Ba$_2$CuO$_6$Te (space group #139) by HISS => maximum spin magnetic moment on a single atom 0.833 μ_B
Rb2LiDyBr6 (space group P4/mmm) by SOGGA11 => maximum spin magnetic moment on a single atom 4.727 μ_B
wurtz-kesterite CoLi$_2$S$_4$Sn by LDA => maximum spin magnetic moment on a single atom 2.306 μ_B
CeAu4ZnGa (space group I-4m2) by r2SCAN => maximum spin magnetic moment on a single atom 0.915 μ_B